compound	symmetry	functional	computed energy gap [eV]
monoclinic Sr4AuIn	C2/c	r2SCAN meta-GGA	0.00
cubic Li4InF7	F-43m	HSE06 hybrid DFT	8.11
triclinic NiP2TeO8	P-1	HSE06 hybrid DFT	4.82
monoclinic CuPdF5	C2/c	HSE06 hybrid DFT	1.47